Calculated properties

Ga2AsN (P-4m2); revPBE (remark: doubtful: it includes the strain energy of another functional's geometry); energy of mixing from GaAs and GaN in the F-43m structure 320.0 meV/atom